the gas-phase dissociative electron attachment e⁻ + In(allyl)Me → InMe⁻ + allyl was studied in ωB97M-V//ωB97X-D3(BJ) (remark: not checked against measurements), where its 0 K thermochemical limit for the reaction equals 0.42 eV.
the gas-phase dissociative electron attachment e⁻ + RuMeF2 → RuMeF⁻ + F was studied in ωB97M-V//ωB97X-D3(BJ) (remark: not checked against measurements; a structure keeps a stray imaginary mode), where its 0 K thermochemical limit for the reaction equals 2.82 eV.
Within r2SCAN-D4//ωB97X-D3(BJ), Mo(CO)(PF3)⁻ formation through loss of neutral CO in DEA to gaseous Mo(CO)2(PF3) (remark: not checked against measurements) is found to have a 0 K thermochemical limit for the reaction of 1.30 eV.
the electron-induced cleavage of a free ZrF4(C2H4) molecule into neutral ZrF4, the C2H4⁺ fragment ion and 2 outgoing electrons was studied in PBE0-D3(BJ)//ωB97X-D3(BJ) (remark: not checked against measurements), where its 0 K thermochemical limit for the reaction equals 10.51 eV.